First-principles data

According to r²SCAN, for the best-conducting or the mean polarisation, Y5N3S2 (space group R-3m) has an energy of the lowest-lying plasmon mode for the most conducting or the mean polarization of 2.08 eV.
At the HSE06 level, Au3SbS3 (space group R3c) shows a calculated direct band gap of 2.10 eV.
According to r²SCANh, Lu2WO6 (space group P2/c) has a magnetic moment of 0.00 Bohr magnetons per atom.
According to r2SCAN, TaW2O7F2 (space group C2) has a polarised reflectance contrast ΔR at 555 nm of 6 points.
At the r2SCAN level, ZnPt3O4 (space group P2/m) shows a minimum over directions of the r2SCAN phonon-limited resistivity ρ at 300 K of 5.64 μΩ·cm, a resistivity ratio of the least conductive to the most conductive direction at the r2SCAN level of 11.43, a ρph(77 K) from Ziman's formula with r2SCAN of 1.67 μΩ·cm, a temperature coefficient of resistivity (TCR) due to electron-phonon scattering at 300 K, calculated with r2SCAN of 0.367 % per K, a r2SCAN Drude scattering time τ at 300 K of 31.8 fs and a plasma energy ħω_p (r2SCAN) of 4.31 eV.
At the a model fitted to full electron-phonon transport (PBEsol, on bands fitted to HSE06's) level, Cd2P2Se6 (space group R-3) shows a maximum n-type power factor (direction-averaged, from a model fitted to full matrix elements) of 7.0 μW/(cm K²).
According to r2SCAN, a (111) slab of GdBiFe2O6 (space group Pm) (remark: may be polar) has a surface energy γ of 1.07 J/m^2.
According to r²SCAN+rVV10 with the gap of HSE06, with independent particles, NaLiGa2Te4 (space group I-4) has a film extinction coefficient at 248 nm of 1.66 and a refractive index n of the film at 248 nm of 2.80.
At the G0W0@r²SCAN level, zircon-type YAsO4 (space group I41/amd) shows a calculated Eg,dir − Eg (G0W0, no excitonic effects) of 0.00 eV.
At the r2SCAN level, MnSb7 (space group R-3m) shows a magnetic moment of 0.52 Bohr magnetons per atom.
At the SCAN level, Ru2O3F (space group Amm2) shows a calculated band gap of 0.00 eV.
According to r²SCAN+rVV10, Mg3As2 (space group P4_2/nmc) has a ρ of 3.14 g/cm3, an energy above the convex hull of competing phases of 18 meV/atom and an E_coh per atom of 3.08 eV atom⁻¹. Experimentally, Mg3As2 (phase not stated) has a density of 3.15 g/cm³ (298 K).
At the r2SCAN level, a (103) slab of CaGdCo4As4 (space group P4/mmm) shows a workfunction of 4.02 eV.
According to a fit to the RPA's screening (on r²SCAN's bands), K6Mg3H4F8 (space group I-4m2) has a screening wave vector of 1.38 Å⁻¹.
At the Meep, on r²SCAN level, NbW2 (space group I4/mmm) shows an extinction ratio of the wire-grid polariser at a wavelength of 365 nm of 36.2 dB and a wire-grid transmittance T at λ = 365 nm of 65 %.
At the r2SCAN level, TiGeO4 (space group Pmmm) shows a bulk modulus K of 239 GPa.